Relaxed structures from a DFT study of the etch step (*O)SiF3 + FNO(g) → *ONO + SiF4(g) (FNO breaking the last Si-O back bond; once the site has reacted with 2 HF) on amorphous SiO2 with 4.1 F per nm²

They can include metastable forms, forms that only their symmetry keeps from distorting, and reference structures, such as a clean host or a free molecule. Many lattices were held, and may come from another functional. Learned potentials proposed many of the starting structures, and made any amorphous part.

A slab (9 F, 8 H, 1 N, 55 O and 29 Si atoms), relaxed in r2SCAN+rVV10 with the first 34 atoms held:
102
Lattice="12.0481 0 0 -0.1842 12.0409 0 0 0 25" pbc="T T F"
H 6.495 8.504 6
H 1.397 2.37 6.221
H 5.891 4.253 6.189
H 11.44 11.547 6.235
O 0.269 11.591 6.618
O 0.771 2.226 6.933
O 8.161 3.645 7.092
H 10.633 4.226 7.212
Si 6.606 3.958 7.436
Si 6.571 8.685 7.449
Si 0.771 0.764 7.654
O 7.192 10.182 7.744
H 2.94 4.14 7.884
Si 9.444 3.98 8.027
O 5.941 2.668 8.148
O 7.549 7.546 8.092
O 5.076 8.57 8.086
O 2.237 0.405 8.21
O 6.488 5.182 8.481
O 9.145 0.083 8.704
O 11.695 0.874 8.784
O 9.067 5.368 8.81
O 3.884 10.753 8.875
O 9.703 2.679 8.951
Si 7.654 6.183 8.968
Si 7.948 10.878 9.001
Si 3.326 0.06 9.347
Si 10.2 1.178 9.301
Si 4.285 9.267 9.312
O 8.806 9.659 9.647
O 2.968 8.441 9.835
O 6.863 11.426 10.101
O 5.329 9.28 10.562
O 2.308 11.819 10.685
Si 2.947 4.268 9.353
O 2.976 5.865 9.506
Si 5.343 2.51 9.635
O 4.485 1.142 9.655
O 4.319 3.697 9.986
O 1.713 3.582 10.187
O 7.368 6.459 10.541
O 6.612 2.659 10.626
Si 2.873 7.025 10.596
O 10.233 1.031 10.905
Si 9.287 9.53 11.191
O 1.454 6.81 11.351
O 10.847 9.865 11.367
O 4.169 7.047 11.582
Si 1.25 3.249 11.719
Si 7.165 11.537 11.711
O 11.688 3.055 11.759
O 9.011 8.055 11.767
O 9.028 3.146 11.923
Si 4.996 8.417 11.926
Si 10.354 2.187 12.039
Si 7.513 2.553 11.966
Si 7.696 7.135 11.967
O 8.433 10.6 12.046
Si 2.036 0.277 12.144
O 7.731 0.978 12.188
O 1.996 1.901 12.251
O 0.336 11.794 12.292
O 6.442 8.016 12.512
O 1.594 4.53 12.671
Si 11.658 10.404 12.65
F 4.209 4.004 12.827
Si 1.191 6.092 12.779
O 6.004 11.108 12.758
O 4.024 9.244 12.913
F 4.753 1.603 13.043
O 8.041 6.066 13.126
O 0.645 9.233 13.058
O 6.707 3.253 13.183
O 11.705 6.199 13.327
O 2.727 11.574 13.281
O 10.407 1.471 13.483
Si 5.171 3.033 13.595
O 2.022 7.034 13.84
O 10.674 10.819 13.877
Si 3.43 10.301 13.989
Si 1.303 8.438 14.315
F 5.548 5.569 14.35
Si 6.075 11.266 14.39
Si 10.624 0.256 14.514
Si 8.296 6.178 14.708
O 6.649 0.682 14.937
Si 11.324 6.6 14.864
O 2.394 9.454 14.932
F 7.153 10.222 14.925
O 4.622 10.834 14.933
O 9.751 6.805 15.006
H 7.589 0.82 15.149
F 4.882 3.069 15.126
O 0.088 7.953 15.286
F 11.904 0.617 15.363
F 8.205 4.752 15.352
O 9.318 0.175 15.475
N 4.537 6.108 15.502
O 4.533 7.225 15.499
F 7.312 7.154 15.451
H 8.853 11.323 15.712
F 11.785 5.433 15.819

A slab (9 F, 8 H, 1 N, 55 O and 29 Si atoms), relaxed in r2SCAN+rVV10 with the first 34 atoms held:
102
Lattice="12.0481 0 0 -0.1842 12.0409 0 0 0 25" pbc="T T F"
H 6.495 8.504 6
H 1.397 2.37 6.221
H 5.891 4.253 6.189
H 11.44 11.547 6.235
O 0.269 11.591 6.618
O 0.771 2.226 6.933
O 8.161 3.645 7.092
H 10.633 4.226 7.212
Si 6.606 3.958 7.436
Si 6.571 8.685 7.449
Si 0.771 0.764 7.654
O 7.192 10.182 7.744
H 2.94 4.14 7.884
Si 9.444 3.98 8.027
O 5.941 2.668 8.148
O 7.549 7.546 8.092
O 5.076 8.57 8.086
O 2.237 0.405 8.21
O 6.488 5.182 8.481
O 9.145 0.083 8.704
O 11.695 0.874 8.784
O 9.067 5.368 8.81
O 3.884 10.753 8.875
O 9.703 2.679 8.951
Si 7.654 6.183 8.968
Si 7.948 10.878 9.001
Si 3.326 0.06 9.347
Si 10.2 1.178 9.301
Si 4.285 9.267 9.312
O 8.806 9.659 9.647
O 2.968 8.441 9.835
O 6.863 11.426 10.101
O 5.329 9.28 10.562
O 2.308 11.819 10.685
Si 2.962 4.268 9.357
O 2.99 5.866 9.511
O 4.49 1.14 9.638
Si 5.354 2.505 9.644
O 4.331 3.696 9.998
O 1.719 3.593 10.189
O 7.349 6.469 10.533
O 6.66 2.664 10.59
Si 2.874 7.026 10.599
O 10.24 1.033 10.905
Si 9.28 9.522 11.193
O 1.455 6.807 11.355
O 10.839 9.862 11.369
O 4.163 7.058 11.592
O 11.674 3.082 11.741
Si 1.238 3.263 11.714
Si 7.163 11.535 11.709
O 9.004 8.045 11.772
O 9.023 3.145 11.93
Si 4.987 8.428 11.931
Si 10.353 2.199 12.031
Si 7.507 2.539 11.96
Si 7.678 7.138 11.957
Si 2.045 0.293 12.143
O 8.415 10.578 12.053
O 7.753 0.966 12.182
O 1.962 1.911 12.252
O 0.351 11.788 12.296
F 4.722 1.951 12.493
O 6.432 8.013 12.524
Si 11.665 10.402 12.641
O 1.585 4.533 12.68
Si 1.197 6.098 12.79
O 5.994 11.127 12.76
F 4.27 4.323 12.939
O 4.022 9.27 12.911
O 0.652 9.23 13.042
O 7.997 6.026 13.091
O 6.714 3.206 13.195
O 11.704 6.206 13.337
O 2.761 11.62 13.283
O 10.43 1.483 13.478
Si 5.123 3.138 13.535
O 2.018 7.047 13.848
O 10.682 10.822 13.872
Si 3.435 10.328 13.989
Si 1.314 8.454 14.31
Si 6.087 11.249 14.391
Si 10.657 0.265 14.499
Si 8.369 6.059 14.643
F 4.506 2.432 14.821
F 5.61 4.507 14.913
Si 11.301 6.656 14.851
O 9.714 6.894 14.937
O 2.384 9.492 14.925
F 7.157 10.181 14.898
O 4.631 10.846 14.943
O 6.705 0.642 14.969
H 7.666 0.76 15.084
F 8.566 4.582 15.17
F 11.941 0.618 15.347
O 0.08 7.992 15.278
O 9.356 0.196 15.478
F 7.236 6.698 15.525
H 8.908 11.346 15.739
F 11.676 5.496 15.851
N 6.35 3.59 16.225
O 6.14 4.121 17.168

A slab (9 F, 8 H, 1 N, 55 O and 29 Si atoms), relaxed in r2SCAN+rVV10 with the first 34 atoms held:
102
Lattice="12.0481 0 0 -0.1842 12.0409 0 0 0 25" pbc="T T F"
H 6.495 8.504 6
H 1.397 2.37 6.221
H 5.891 4.253 6.189
H 11.44 11.547 6.235
O 0.269 11.591 6.618
O 0.771 2.226 6.933
O 8.161 3.645 7.092
H 10.633 4.226 7.212
Si 6.606 3.958 7.436
Si 6.571 8.685 7.449
Si 0.771 0.764 7.654
O 7.192 10.182 7.744
H 2.94 4.14 7.884
Si 9.444 3.98 8.027
O 5.941 2.668 8.148
O 7.549 7.546 8.092
O 5.076 8.57 8.086
O 2.237 0.405 8.21
O 6.488 5.182 8.481
O 9.145 0.083 8.704
O 11.695 0.874 8.784
O 9.067 5.368 8.81
O 3.884 10.753 8.875
O 9.703 2.679 8.951
Si 7.654 6.183 8.968
Si 7.948 10.878 9.001
Si 3.326 0.06 9.347
Si 10.2 1.178 9.301
Si 4.285 9.267 9.312
O 8.806 9.659 9.647
O 2.968 8.441 9.835
O 6.863 11.426 10.101
O 5.329 9.28 10.562
O 2.308 11.819 10.685
Si 2.904 4.272 9.344
O 2.92 5.868 9.51
Si 5.327 2.531 9.642
O 4.486 1.145 9.664
O 4.282 3.704 9.949
O 1.67 3.574 10.171
O 7.37 6.46 10.536
Si 2.847 7.029 10.601
O 6.55 2.717 10.693
O 10.226 1.035 10.907
Si 9.303 9.537 11.189
O 1.438 6.836 11.378
O 10.869 9.854 11.366
O 4.15 7.046 11.578
Si 1.241 3.258 11.719
Si 7.176 11.526 11.708
O 11.678 3.04 11.806
O 8.995 8.071 11.775
Si 4.977 8.413 11.919
Si 7.445 2.556 12.031
O 8.989 3.117 11.967
Si 7.686 7.14 11.958
O 8.482 10.638 12.036
Si 2.067 0.298 12.147
Si 10.329 2.181 12.052
O 7.667 0.972 12.19
O 2.025 1.921 12.235
O 0.371 11.797 12.307
O 6.416 7.986 12.503
F 4.626 4.105 12.555
O 1.613 4.547 12.639
Si 11.701 10.391 12.637
Si 1.221 6.105 12.814
O 6.047 11.014 12.751
O 4.016 9.262 12.899
O 0.7 9.233 13.029
O 8.023 6.056 13.111
O 2.816 11.642 13.272
O 6.717 3.156 13.356
O 11.741 6.201 13.393
O 10.381 1.434 13.494
O 2.061 7.059 13.851
O 10.734 10.815 13.884
Si 4.9 3.649 14.047
Si 3.472 10.34 13.983
Si 1.364 8.468 14.309
F 4.825 2.096 14.412
Si 6.205 10.901 14.377
Si 10.846 0.275 14.497
F 3.47 4.045 14.661
Si 8.407 6.2 14.661
F 7.011 9.588 14.729
N 7.732 2.464 14.839
Si 11.309 6.727 14.876
O 9.74 7.08 14.879
O 2.411 9.527 14.924
O 4.696 10.807 14.928
F 5.756 4.613 14.988
O 7.162 0.088 15.068
F 0.207 0.636 15.114
F 8.718 4.756 15.222
O 0.136 8.034 15.29
H 7.921 12.028 15.309
F 7.268 6.841 15.515
O 9.753 0.271 15.718
O 7.221 2.683 15.791
F 11.576 5.585 15.928
H 9.815 11.815 16.505

A slab (9 F, 8 H, 1 N, 55 O and 29 Si atoms), relaxed in r2SCAN+rVV10 with the first 34 atoms held:
102
Lattice="12.0481 0 0 -0.1842 12.0409 0 0 0 25" pbc="T T F"
H 6.495 8.504 6
H 1.397 2.37 6.221
H 5.891 4.253 6.189
H 11.44 11.547 6.235
O 0.269 11.591 6.618
O 0.771 2.226 6.933
O 8.161 3.645 7.092
H 10.633 4.226 7.212
Si 6.606 3.958 7.436
Si 6.571 8.685 7.449
Si 0.771 0.764 7.654
O 7.192 10.182 7.744
H 2.94 4.14 7.884
Si 9.444 3.98 8.027
O 5.941 2.668 8.148
O 7.549 7.546 8.092
O 5.076 8.57 8.086
O 2.237 0.405 8.21
O 6.488 5.182 8.481
O 9.145 0.083 8.704
O 11.695 0.874 8.784
O 9.067 5.368 8.81
O 3.884 10.753 8.875
O 9.703 2.679 8.951
Si 7.654 6.183 8.968
Si 7.948 10.878 9.001
Si 3.326 0.06 9.347
Si 10.2 1.178 9.301
Si 4.285 9.267 9.312
O 8.806 9.659 9.647
O 2.968 8.441 9.835
O 6.863 11.426 10.101
O 5.329 9.28 10.562
O 2.308 11.819 10.685
Si 2.921 4.272 9.346
O 2.934 5.868 9.51
Si 5.333 2.529 9.647
O 4.482 1.149 9.663
O 4.29 3.705 9.979
O 1.68 3.579 10.165
O 7.365 6.454 10.537
Si 2.845 7.03 10.598
O 6.554 2.708 10.695
O 10.232 1.018 10.904
Si 9.297 9.533 11.189
O 1.423 6.836 11.354
O 10.86 9.864 11.368
O 4.141 7.047 11.585
Si 1.229 3.259 11.702
Si 7.175 11.526 11.71
O 11.675 3.035 11.769
O 9 8.061 11.765
O 9.007 3.123 11.926
Si 4.976 8.415 11.918
Si 10.33 2.175 12.038
Si 7.469 2.551 12.024
Si 7.686 7.137 11.957
O 8.462 10.613 12.044
Si 2.064 0.303 12.145
O 7.707 0.967 12.175
O 2.024 1.931 12.238
O 0.369 11.807 12.306
O 6.413 7.983 12.5
O 1.562 4.554 12.636
Si 11.687 10.408 12.639
F 4.254 4.236 12.844
Si 1.179 6.121 12.791
O 6.034 11.043 12.754
O 4.009 9.266 12.889
O 0.687 9.246 13.026
O 8.024 6.065 13.12
O 6.731 3.146 13.342
O 2.815 11.653 13.273
O 11.704 6.237 13.371
O 10.398 1.45 13.485
O 2.038 7.062 13.827
O 10.722 10.832 13.885
Si 3.469 10.342 13.978
Si 1.353 8.476 14.299
Si 4.303 3.971 14.382
Si 6.199 10.923 14.384
Si 10.822 0.291 14.505
F 4.439 2.445 14.697
N 7.603 2.592 14.69
Si 8.394 6.241 14.671
F 7.018 9.611 14.711
Si 11.288 6.751 14.865
O 9.726 7.124 14.885
O 2.407 9.525 14.914
O 4.685 10.8 14.927
F 2.95 4.428 15.031
O 7.095 0.12 15.093
F 0.183 0.636 15.137
F 5.41 4.847 15.057
H 8.049 0.104 15.306
F 8.69 4.818 15.274
O 0.134 8.042 15.288
F 7.236 6.894 15.492
O 7.033 2.808 15.633
O 9.709 0.302 15.699
F 11.56 5.593 15.897
H 9.744 11.871 16.508

A slab (9 F, 8 H, 1 N, 55 O and 29 Si atoms), relaxed in r2SCAN+rVV10 with the first 34 atoms held:
102
Lattice="12.0481 0 0 -0.1842 12.0409 0 0 0 25" pbc="T T F"
H 6.495 8.504 6
H 1.397 2.37 6.221
H 5.891 4.253 6.189
H 11.44 11.547 6.235
O 0.269 11.591 6.618
O 0.771 2.226 6.933
O 8.161 3.645 7.092
H 10.633 4.226 7.212
Si 6.606 3.958 7.436
Si 6.571 8.685 7.449
Si 0.771 0.764 7.654
O 7.192 10.182 7.744
H 2.94 4.14 7.884
Si 9.444 3.98 8.027
O 5.941 2.668 8.148
O 7.549 7.546 8.092
O 5.076 8.57 8.086
O 2.237 0.405 8.21
O 6.488 5.182 8.481
O 9.145 0.083 8.704
O 11.695 0.874 8.784
O 9.067 5.368 8.81
O 3.884 10.753 8.875
O 9.703 2.679 8.951
Si 7.654 6.183 8.968
Si 7.948 10.878 9.001
Si 3.326 0.06 9.347
Si 10.2 1.178 9.301
Si 4.285 9.267 9.312
O 8.806 9.659 9.647
O 2.968 8.441 9.835
O 6.863 11.426 10.101
O 5.329 9.28 10.562
O 2.308 11.819 10.685
Si 2.943 4.273 9.352
O 2.972 5.869 9.503
Si 5.34 2.518 9.639
O 4.483 1.147 9.658
O 4.31 3.7 10.008
O 1.704 3.589 10.179
O 7.35 6.474 10.526
O 6.598 2.674 10.642
Si 2.868 7.027 10.596
O 10.256 1.045 10.905
Si 9.275 9.535 11.2
O 1.453 6.804 11.36
O 10.826 9.899 11.394
O 4.164 7.047 11.582
Si 1.273 3.257 11.722
Si 7.149 11.537 11.711
O 11.708 3.08 11.787
O 9.01 8.051 11.769
O 9.033 3.148 11.9
Si 4.993 8.416 11.93
Si 10.368 2.203 12.04
Si 7.519 2.548 11.964
Si 7.693 7.132 11.953
Si 2.05 0.284 12.147
O 8.399 10.583 12.055
O 7.736 0.976 12.17
O 2.031 1.91 12.233
O 0.351 11.81 12.314
O 6.433 7.984 12.52
O 1.686 4.531 12.666
Si 11.636 10.44 12.68
O 5.967 11.138 12.742
Si 1.234 6.087 12.8
O 4.028 9.249 12.917
O 8.045 5.989 13.037
O 0.606 9.25 13.079
O 6.752 3.237 13.202
O 2.775 11.603 13.269
O 11.747 6.133 13.37
O 10.416 1.494 13.483
O 2.032 7.068 13.839
F 4.587 1.966 13.93
F 4.616 4.495 13.906
O 10.654 10.884 13.898
Si 3.447 10.318 13.994
Si 5.494 3.223 14.183
Si 1.305 8.461 14.318
Si 6.123 11.146 14.385
Si 10.684 0.319 14.558
Si 8.489 5.853 14.565
F 8.924 4.361 14.846
F 7.077 9.947 14.777
Si 11.329 6.613 14.873
O 9.734 6.807 14.943
O 2.381 9.496 14.925
O 4.638 10.843 14.939
O 6.878 0.481 14.97
H 7.824 0.472 15.238
F 12.036 0.681 15.299
O 0.089 7.959 15.29
F 7.289 6.176 15.518
O 9.481 0.277 15.634
F 5.952 3.287 15.675
F 11.719 5.469 15.896
H 9.608 0.755 16.484
N 10.265 3.195 17.103
F 9.756 1.769 17.763
O 10.029 4.026 17.806

A slab (9 F, 8 H, 1 N, 55 O and 29 Si atoms), relaxed in r2SCAN+rVV10 with the first 34 atoms held:
102
Lattice="12.0481 0 0 -0.1842 12.0409 0 0 0 25" pbc="T T F"
H 6.495 8.504 6
H 1.397 2.37 6.221
H 5.891 4.253 6.189
H 11.44 11.547 6.235
O 0.269 11.591 6.618
O 0.771 2.226 6.933
O 8.161 3.645 7.092
H 10.633 4.226 7.212
Si 6.606 3.958 7.436
Si 6.571 8.685 7.449
Si 0.771 0.764 7.654
O 7.192 10.182 7.744
H 2.94 4.14 7.884
Si 9.444 3.98 8.027
O 5.941 2.668 8.148
O 7.549 7.546 8.092
O 5.076 8.57 8.086
O 2.237 0.405 8.21
O 6.488 5.182 8.481
O 9.145 0.083 8.704
O 11.695 0.874 8.784
O 9.067 5.368 8.81
O 3.884 10.753 8.875
O 9.703 2.679 8.951
Si 7.654 6.183 8.968
Si 7.948 10.878 9.001
Si 3.326 0.06 9.347
Si 10.2 1.178 9.301
Si 4.285 9.267 9.312
O 8.806 9.659 9.647
O 2.968 8.441 9.835
O 6.863 11.426 10.101
O 5.329 9.28 10.562
O 2.308 11.819 10.685
Si 2.938 4.274 9.352
O 2.974 5.87 9.504
Si 5.336 2.518 9.637
O 4.484 1.146 9.657
O 4.304 3.698 10.008
O 1.698 3.59 10.176
O 7.349 6.483 10.524
O 6.592 2.673 10.644
Si 2.87 7.027 10.599
O 10.256 1.044 10.905
Si 9.279 9.534 11.197
O 1.458 6.8 11.365
O 10.835 9.886 11.375
O 4.169 7.048 11.58
Si 1.267 3.258 11.719
Si 7.158 11.545 11.71
O 11.702 3.082 11.789
O 9.01 8.056 11.773
O 9.034 3.154 11.882
Si 4.998 8.415 11.931
Si 10.363 2.206 12.036
Si 7.521 2.559 11.96
Si 7.698 7.129 11.956
Si 2.046 0.282 12.145
O 8.409 10.591 12.052
O 7.74 0.986 12.175
O 2.014 1.905 12.225
O 0.349 11.799 12.311
O 6.439 7.987 12.526
O 1.689 4.525 12.663
Si 11.655 10.413 12.659
O 5.977 11.156 12.75
Si 1.237 6.08 12.804
O 4.039 9.255 12.918
O 8.056 5.978 13.022
O 0.636 9.234 13.052
O 6.77 3.262 13.202
O 2.774 11.604 13.267
O 11.752 6.128 13.369
O 10.394 1.488 13.478
F 4.624 4.621 13.647
F 4.489 2.092 13.678
O 2.039 7.058 13.845
O 10.668 10.839 13.881
Si 5.406 3.317 14.033
Si 3.442 10.315 13.991
Si 1.308 8.451 14.313
Si 6.081 11.275 14.387
Si 10.642 0.282 14.512
Si 8.541 5.768 14.532
F 9.059 4.29 14.706
O 6.684 0.689 14.924
Si 11.336 6.599 14.88
O 9.735 6.774 14.94
O 2.38 9.492 14.92
F 7.16 10.219 14.883
O 4.63 10.854 14.938
H 7.63 0.793 15.137
F 11.944 0.637 15.329
O 0.075 7.969 15.269
O 9.35 0.239 15.496
F 7.326 5.975 15.5
F 5.682 3.375 15.569
F 11.756 5.475 15.901
H 8.979 11.435 15.922
O 8.032 2.478 17.105
N 7.992 3.535 17.509
F 7.35 3.545 18.898

A slab (9 F, 8 H, 1 N, 55 O and 29 Si atoms), relaxed in r2SCAN+rVV10 with the first 34 atoms held:
102
Lattice="12.0481 0 0 -0.1842 12.0409 0 0 0 25" pbc="T T F"
H 6.495 8.504 6
H 1.397 2.37 6.221
H 5.891 4.253 6.189
H 11.44 11.547 6.235
O 0.269 11.591 6.618
O 0.771 2.226 6.933
O 8.161 3.645 7.092
H 10.633 4.226 7.212
Si 6.606 3.958 7.436
Si 6.571 8.685 7.449
Si 0.771 0.764 7.654
O 7.192 10.182 7.744
H 2.94 4.14 7.884
Si 9.444 3.98 8.027
O 5.941 2.668 8.148
O 7.549 7.546 8.092
O 5.076 8.57 8.086
O 2.237 0.405 8.21
O 6.488 5.182 8.481
O 9.145 0.083 8.704
O 11.695 0.874 8.784
O 9.067 5.368 8.81
O 3.884 10.753 8.875
O 9.703 2.679 8.951
Si 7.654 6.183 8.968
Si 7.948 10.878 9.001
Si 3.326 0.06 9.347
Si 10.2 1.178 9.301
Si 4.285 9.267 9.312
O 8.806 9.659 9.647
O 2.968 8.441 9.835
O 6.863 11.426 10.101
O 5.329 9.28 10.562
O 2.308 11.819 10.685
Si 2.946 4.274 9.348
O 2.974 5.871 9.494
Si 5.337 2.518 9.638
O 4.482 1.148 9.655
O 4.314 3.705 10.007
O 1.711 3.582 10.166
O 7.343 6.479 10.523
Si 2.863 7.024 10.591
O 6.589 2.667 10.65
O 10.256 1.036 10.902
Si 9.265 9.53 11.203
O 1.446 6.796 11.348
O 10.811 9.902 11.396
O 4.16 7.042 11.576
Si 1.271 3.254 11.707
Si 7.15 11.545 11.71
O 11.707 3.092 11.751
O 9.003 8.046 11.773
O 9.045 3.148 11.851
Si 4.989 8.409 11.927
Si 10.38 2.205 12.027
Si 7.539 2.553 11.951
Si 7.689 7.125 11.956
Si 2.038 0.277 12.145
O 8.377 10.569 12.06
O 7.74 0.981 12.185
O 2.013 1.902 12.224
O 0.343 11.8 12.302
O 6.427 7.976 12.524
O 1.691 4.526 12.649
Si 11.615 10.444 12.687
Si 1.224 6.076 12.787
O 5.961 11.173 12.751
O 4.03 9.25 12.913
O 8.034 5.964 13.019
O 0.58 9.245 13.08
O 6.807 3.271 13.206
O 2.762 11.594 13.271
O 11.738 6.111 13.355
O 10.437 1.509 13.467
F 4.544 2.039 13.523
F 4.62 4.583 13.674
O 2.014 7.062 13.827
O 10.637 10.9 13.896
Si 5.412 3.267 13.98
Si 3.414 10.297 13.991
Si 1.27 8.443 14.314
Si 6.072 11.154 14.382
F 9.262 4.21 14.503
Si 8.606 5.643 14.473
Si 10.657 0.341 14.567
F 7.079 10.011 14.792
Si 11.333 6.559 14.877
O 2.353 9.475 14.919
O 6.814 0.517 14.957
O 9.727 6.701 14.951
O 4.607 10.81 14.952
H 8.569 0.386 15.348
F 12.015 0.657 15.312
O 0.057 7.931 15.279
F 5.633 3.191 15.528
F 7.426 5.612 15.511
O 9.492 0.373 15.665
H 6.6 0.765 15.889
F 11.774 5.425 15.88
O 8.188 2.792 16.815
F 6.65 1.224 17.454
N 7.72 2.442 17.764

A slab (9 F, 8 H, 1 N, 55 O and 29 Si atoms), relaxed in r2SCAN+rVV10 with the first 34 atoms held:
102
Lattice="12.0481 0 0 -0.1842 12.0409 0 0 0 25" pbc="T T F"
H 6.495 8.504 6
H 1.397 2.37 6.221
H 5.891 4.253 6.189
H 11.44 11.547 6.235
O 0.269 11.591 6.618
O 0.771 2.226 6.933
O 8.161 3.645 7.092
H 10.633 4.226 7.212
Si 6.606 3.958 7.436
Si 6.571 8.685 7.449
Si 0.771 0.764 7.654
O 7.192 10.182 7.744
H 2.94 4.14 7.884
Si 9.444 3.98 8.027
O 5.941 2.668 8.148
O 7.549 7.546 8.092
O 5.076 8.57 8.086
O 2.237 0.405 8.21
O 6.488 5.182 8.481
O 9.145 0.083 8.704
O 11.695 0.874 8.784
O 9.067 5.368 8.81
O 3.884 10.753 8.875
O 9.703 2.679 8.951
Si 7.654 6.183 8.968
Si 7.948 10.878 9.001
Si 3.326 0.06 9.347
Si 10.2 1.178 9.301
Si 4.285 9.267 9.312
O 8.806 9.659 9.647
O 2.968 8.441 9.835
O 6.863 11.426 10.101
O 5.329 9.28 10.562
O 2.308 11.819 10.685
Si 2.937 4.274 9.349
O 2.958 5.872 9.497
Si 5.336 2.523 9.636
O 4.483 1.149 9.664
O 4.313 3.71 9.98
O 1.709 3.586 10.186
O 7.356 6.465 10.53
O 6.591 2.684 10.647
Si 2.855 7.026 10.593
O 10.234 1.028 10.904
Si 9.285 9.534 11.196
O 1.438 6.81 11.351
O 10.84 9.88 11.387
O 4.151 7.042 11.581
Si 1.263 3.254 11.724
Si 7.159 11.528 11.714
O 11.702 3.047 11.768
O 8.997 8.059 11.773
O 9.031 3.127 11.91
Si 4.978 8.412 11.922
Si 10.365 2.177 12.047
Si 7.514 2.55 11.967
Si 7.685 7.134 11.956
O 8.432 10.605 12.049
Si 2.053 0.286 12.148
O 7.679 0.975 12.198
O 2.034 1.912 12.243
O 0.358 11.801 12.301
O 6.416 7.98 12.507
O 1.618 4.539 12.67
Si 11.65 10.428 12.672
F 4.292 3.914 12.848
Si 1.198 6.1 12.791
O 6.008 11.07 12.762
O 4.014 9.253 12.905
O 8.011 6.013 13.071
O 0.633 9.246 13.06
O 6.757 3.237 13.217
O 11.711 6.186 13.347
O 2.794 11.621 13.274
O 10.413 1.47 13.487
O 2.021 7.06 13.834
Si 5.329 3.397 13.906
O 10.683 10.87 13.899
Si 3.44 10.316 13.991
Si 1.305 8.458 14.315
F 4.803 2.009 14.429
Si 6.16 10.934 14.39
Si 10.768 0.316 14.569
Si 8.409 5.999 14.625
F 6.992 9.632 14.706
Si 11.301 6.645 14.861
O 9.717 6.891 14.927
O 2.378 9.498 14.924
O 4.653 10.797 14.942
F 8.712 4.51 15.036
O 7.177 0.063 15.102
F 5.376 4.439 15.067
F 0.141 0.671 15.167
O 0.086 7.975 15.287
H 6.834 0.932 15.41
F 7.244 6.541 15.517
H 8.802 0.095 15.58
O 9.732 0.33 15.793
F 11.669 5.48 15.859
F 6.944 2.379 16.169
N 8.249 2.103 17.219
O 8.792 3.056 17.385

A slab (5 F, 8 H, 1 N, 55 O and 28 Si atoms), relaxed in r2SCAN+rVV10 with the first 34 atoms held:
97
Lattice="12.0481 0 0 -0.1842 12.0409 0 0 0 25" pbc="T T F"
H 6.495 8.504 6
H 1.397 2.37 6.221
H 5.891 4.253 6.189
H 11.44 11.547 6.235
O 0.269 11.591 6.618
O 0.771 2.226 6.933
O 8.161 3.645 7.092
H 10.633 4.226 7.212
Si 6.606 3.958 7.436
Si 6.571 8.685 7.449
Si 0.771 0.764 7.654
O 7.192 10.182 7.744
H 2.94 4.14 7.884
Si 9.444 3.98 8.027
O 5.941 2.668 8.148
O 7.549 7.546 8.092
O 5.076 8.57 8.086
O 2.237 0.405 8.21
O 6.488 5.182 8.481
O 9.145 0.083 8.704
O 11.695 0.874 8.784
O 9.067 5.368 8.81
O 3.884 10.753 8.875
O 9.703 2.679 8.951
Si 7.654 6.183 8.968
Si 7.948 10.878 9.001
Si 3.326 0.06 9.347
Si 10.2 1.178 9.301
Si 4.285 9.267 9.312
O 8.806 9.659 9.647
O 2.968 8.441 9.835
O 6.863 11.426 10.101
O 5.329 9.28 10.562
O 2.308 11.819 10.685
Si 2.952 4.269 9.352
O 2.977 5.866 9.499
Si 5.344 2.513 9.638
O 4.48 1.148 9.658
O 4.321 3.702 10.01
O 1.719 3.576 10.179
O 7.351 6.489 10.523
O 6.616 2.645 10.62
Si 2.87 7.024 10.592
O 10.261 1.044 10.905
Si 9.273 9.539 11.2
O 1.456 6.795 11.355
O 10.826 9.907 11.378
O 4.17 7.038 11.576
Si 1.289 3.25 11.723
Si 7.153 11.553 11.712
O 11.726 3.072 11.787
O 9.01 8.06 11.779
O 9.045 3.153 11.879
Si 4.998 8.408 11.926
Si 10.376 2.208 12.036
Si 7.525 2.568 11.956
Si 7.701 7.127 11.959
Si 2.058 0.28 12.149
O 8.398 10.591 12.055
O 7.736 0.99 12.193
O 2.051 1.905 12.244
O 0.362 11.804 12.326
O 6.437 7.983 12.527
O 1.715 4.526 12.659
Si 11.646 10.427 12.665
Si 1.232 6.074 12.792
O 5.969 11.158 12.752
O 4.023 9.24 12.906
O 8.054 5.973 13.018
O 0.618 9.234 13.047
O 6.756 3.33 13.184
N 5.262 2.885 13.311
O 2.797 11.607 13.27
O 11.747 6.107 13.351
O 10.422 1.497 13.478
O 2.027 7.055 13.836
O 10.665 10.853 13.889
Si 3.433 10.293 13.987
O 4.764 3.432 14.18
Si 1.284 8.443 14.305
Si 6.054 11.289 14.389
Si 10.602 0.291 14.525
Si 8.54 5.689 14.515
F 9.105 4.225 14.632
O 6.552 0.719 14.939
Si 11.328 6.565 14.868
O 9.728 6.705 14.944
O 2.358 9.483 14.912
F 7.172 10.275 14.896
O 4.624 10.802 14.943
H 7.486 0.933 15.096
O 0.05 7.949 15.253
O 9.268 0.235 15.444
F 11.863 0.644 15.406
F 7.349 5.854 15.517
H 8.795 11.395 15.71
F 11.79 5.45 15.88
